At the LAK on r2SCAN geometries level, a Zn atom (bonded to 4 O; 3.42 Å from the defect) at interstitial H (charge -1; as H on metal; nearest metals Zn at 1.6 Å, Zn at 1.8 Å, Ga at 2.9 Å, Zn at 3.2 Å and Zn at 3.3 Å) in amorphous Ga-Zn oxide (Ga:Zn = 1:1) (remark: such values missed their lab check; a learned potential made the glass; usually not the lowest form at this charge; the sign means little, as η is near 1) shows a ⁶⁷Zn quadrupolar coupling constant C_Q of 32.6 MHz.